Calculated properties

Crystal & Symmetry & Case & Functional & Result \\
\hline
(010) TiSnO$_3$ surface & P2$_1$/m & 5.6 Å thick layer & PBEsol & electron affinity (EA) 3.1 eV \\
HfRuCo2B & P2/m & Al substituting for B, 1 in 6 & r2SCAN & total spin moment per cell 6.648 μB; max. atomic spin moment m$_s$ 0.848 μB \\
(001) Al$_8$Au surface & I4/mmm & 6.0 Å thick layer & EAM (force field) & surface energy 0.9 J/m² \\
(110) HgYb surface & Pm-3m & 15.6 Å thick layer & optB86b-vdW & electron work function 3.5 eV \\
MoHfGe & P31m & neutral Ge-site vacancy ($\mathrm{V_{Ge}}$) (next to 6 Hf and 3 Mo), 27 atoms per supercell & PBEsol & DOS near E$_F$ (about ±0.4 eV) 0.787 states/eV per atom \\
Sc6AsS5 & C2/m & - & PBEsol & DOS near E$_F$ (about ±0.4 eV) 0.477 states/eV per atom; Hill shear modulus 60.29 GPa; polycrystalline Young's modulus (Hill) 152.1 GPa; ν$_{VRH}$ 0.261; v$_L$ (polycrystal) 6.837 km s⁻¹; aggregate shear-wave velocity V$_S$ 3.887 km s⁻¹ \\
Ni$_2$Co$_4$Fe$_6$Mn$_3$ & P-1 & - & MEAM (force field) & bulk modulus 177 GPa \\
Sc4P3Te & P63/mmc & N substituting for P (site 1 of 2), 1 in 18 & HSE06 & substitutional energy 1.1 eV \\